DFT results

ThNI (thorium nitride iodide) (P4/nmm); r²SCAN+rVV10 shifted to the HSE06 gap; refractive index at long wavelengths: 2.38; electronic permittivity: 5.66; refractive index at 589 nm: 2.47; birefringence at long wavelengths: 0.109; birefringence at 589 nm: 0.120; Abbe number: 20
KCuFeSe2 (I-4m2); r²SCAN shifted to the HSE06 gap; refractive index at long wavelengths: 2.37; electronic permittivity: 5.59; refractive index at 589 nm: 2.58; birefringence at long wavelengths: 0.157; birefringence at 589 nm: 0.206; onset of direct absorption at 1 per μm: 2.48 eV
C12H12BiI3N2 (P-1); r²SCAN+rVV10 shifted to the HSE06 gap; refractive index at long wavelengths: 2.00; electronic permittivity: 3.98; refractive index at 589 nm: 2.09; birefringence at long wavelengths: 0.194; birefringence at 589 nm: 0.246; Abbe number: 13
LiTlPb2Br6 (R3); r²SCAN+rVV10 shifted to the HSE06 gap; refractive index at long wavelengths: 2.14; electronic permittivity: 4.58; refractive index at 589 nm: 2.25; birefringence at long wavelengths: 0.016; birefringence at 589 nm: 0.015; Abbe number: 13
Fr2LiGdI6 (Fm-3m); r²SCAN+rVV10 shifted to the HSE06 gap; refractive index at long wavelengths: 1.92; electronic permittivity: 3.67; refractive index at 589 nm: 1.97; Abbe number: 24; onset of direct absorption at 1 per μm: 3.88 eV; calculated onset above band gap: 0.07 eV
SrHgNiF6 (P-31c); r²SCAN+U shifted to the HSE06 gap; refractive index at long wavelengths: 1.55; electronic permittivity: 2.40; refractive index at 589 nm: 1.56; birefringence at long wavelengths: 0.039; birefringence at 589 nm: 0.043; Abbe number: 48
Na3Ba3As2P (P-62m); r²SCAN+rVV10 shifted to the HSE06 gap; refractive index at long wavelengths: 2.76; electronic permittivity: 7.64; refractive index at 589 nm: 3.39; birefringence at long wavelengths: 0.008; birefringence at 589 nm: 0.209; onset of direct absorption at 1 per μm: 1.62 eV
K5CoO2Se (P4/mmm); r²SCAN+rVV10 shifted to the HSE06 gap; refractive index at long wavelengths: 1.80; electronic permittivity: 3.24; refractive index at 589 nm: 1.94; birefringence at long wavelengths: 0.079; birefringence at 589 nm: 0.216; onset of direct absorption at 1 per μm: 2.31 eV
Cs3Ir2H9 (P63/mmc); r²SCAN shifted to the HSE06 gap; refractive index at long wavelengths: 1.81; electronic permittivity: 3.27; refractive index at 589 nm: 1.86; birefringence at long wavelengths: 0.142; birefringence at 589 nm: 0.160; Abbe number: 23
PtSnTe (Pca21); r²SCAN shifted to the HSE06 gap + SOC; refractive index at long wavelengths: 5.07; electronic permittivity: 25.7; refractive index at 589 nm: 5.41; birefringence at long wavelengths: 0.116; birefringence at 589 nm: 0.267; onset of direct absorption at 1 per μm: 0.47 eV
Ac2NiSnO6 (P21/c); r²SCAN+U shifted to the HSE06 gap; refractive index at long wavelengths: 2.05; electronic permittivity: 4.22; refractive index at 589 nm: 2.09; birefringence at long wavelengths: 0.017; birefringence at 589 nm: 0.019; Abbe number: 39
C8H12S2 (Cmce); r²SCAN+rVV10 shifted to the HSE06 gap; refractive index at long wavelengths: 1.83; electronic permittivity: 3.35; refractive index at 589 nm: 1.87; birefringence at long wavelengths: 0.260; birefringence at 589 nm: 0.299; Abbe number: 30
Ag2ICl (I-42d); r²SCAN+rVV10 shifted to the HSE06 gap; refractive index at long wavelengths: 2.04; electronic permittivity: 4.15; refractive index at 589 nm: 2.14; birefringence at long wavelengths: 0.035; birefringence at 589 nm: 0.038; onset of direct absorption at 1 per μm: 2.56 eV
Na2LiHoCl6 (R3); r²SCAN+rVV10 shifted to the HSE06 gap; refractive index at long wavelengths: 1.68; electronic permittivity: 2.81; refractive index at 589 nm: 1.70; birefringence at long wavelengths: 0.002; birefringence at 589 nm: 0.002; Abbe number: 44
BaSrP2O7 (Pnma); r²SCAN shifted to the HSE06 gap; refractive index at long wavelengths: 1.61; electronic permittivity: 2.59; refractive index at 589 nm: 1.62; birefringence at long wavelengths: 0.002; birefringence at 589 nm: 0.002; Abbe number: 76
Cu6GeMoS8 (P63mc); r²SCAN shifted to the HSE06 gap; refractive index at long wavelengths: 2.78; electronic permittivity: 7.73; refractive index at 589 nm: 3.38; birefringence at long wavelengths: 0.008; birefringence at 589 nm: 0.044; onset of direct absorption at 1 per μm: 1.93 eV